When D022 TaAl3 (+1% uniaxial strain along [001]) is calculated with PBE, the D(E) averaged from about 0.2 eV below to about 0.2 eV above EF is 0.169 states/eV per atom, the mean Fermi speed is 3.486 10⁵ m/s, the strain energy per atom is 1.245 meV atom⁻¹ and the uniaxial stress (+ tensile, − compressive) is 2.544 GPa.
We ran r2SCAN+rVV10 on NiAs-type MoN in P63/mmc, No. 194 and found that its D(E) averaged from about 0.2 eV below to about 0.2 eV above EF is 0.443 states/eV per atom and its mean Fermi speed is 7.417 10⁵ m/s.
When cubic PdSb in F-43m, No. 216 is calculated with LDA (VWN), the D(E) averaged from about 0.2 eV below to about 0.2 eV above EF is 0.736 states/eV per atom.
We ran LDA on NiAs-type CrSb and found that its D(E) averaged from about 0.2 eV below to about 0.2 eV above EF is 0.553 states/eV per atom, its mean Fermi speed is 4.704 10⁵ m/s, its spin polarization around the Fermi energy is 24.66 % and its highest spin moment of any atom is 2.955 μB. Experimentally, it has an ordered moment of 2.7 μB (B8_1 (NiAs type), for Cr, given as 2S, below Neel point, neutron diffraction).
We ran PBE on W3Ru in P2/m and found that its D(E) averaged from about 0.2 eV below to about 0.2 eV above EF is 0.876 states/eV per atom and its mean Fermi speed is 4.401 10⁵ m/s.
When orthorhombic SrCoSO in Cmcm, No. 63 (on the lattice of BaCoSO) is calculated with PBE (remark: doubtful), the D(E) averaged from about 0.2 eV below to about 0.2 eV above EF is 0.414 states/eV per atom.
When Zr2NiZnGe2 in Immm is calculated with PBE, the D(E) averaged from about 0.2 eV below to about 0.2 eV above EF is 0.410 states/eV per atom.
We ran PBEsol on tetragonal ErNi2Si2 in I4/mmm, No. 139 (-1.5% biaxial strain in the (100) plane) and found that its D(E) averaged from about 0.2 eV below to about 0.2 eV above EF is 1.425 states/eV per atom, its spin polarization around the Fermi energy is -54.38 %, its highest spin moment of any atom is 2.590 μB and its mean biaxial stress (tension positive) is -4.052 GPa.
When monoclinic MoReC2Se2 in P2/m, No. 10 (on the lattice of MoCrC2Se2) is calculated with LDA, the D(E) averaged from about 0.2 eV below to about 0.2 eV above EF is 0.328 states/eV per atom.
We ran LAK on monoclinic Mo3CrN4 in P2/m, No. 10 (+2% biaxial strain in the (001) plane) (remark: doubtful) and found that its D(E) averaged from about 0.2 eV below to about 0.2 eV above EF is 0.507 states/eV per atom.
We ran WC on tetragonal PtCu in P4/mmm, No. 123 (at 12 GPa) and found that its D(E) averaged from about 0.2 eV below to about 0.2 eV above EF is 0.883 states/eV per atom and its mean Fermi speed is 4.035 10⁵ m/s.
When rhombohedral Mn2Co4GeSb in R-3m, No. 166 is calculated with LDA (remark: doubtful), the D(E) averaged from about 0.2 eV below to about 0.2 eV above EF is 0.697 states/eV per atom and the spin polarization around the Fermi energy is -24.94 %.